otherwise H-passivated Si(110) surface, reaction AlCl3(g) → AlCl2* + Cl* (dissociative adsorption) at two bonded surface atoms (bare Si and bare Si), 1.25 nm² slab cell
functional: r2SCAN+rVV10
zero-point correction to the reaction energy (from the separated reactants to the product): 0.04 eV